Simulation summary

compound	space group	system	method	calculated smallest valence-to-conduction band gap at the same k-point [eV]
monoclinic ordered MoS1.5Se0.5	P2/m	isolated sheet, thickness 1 layer	HSE06@PBE	2.229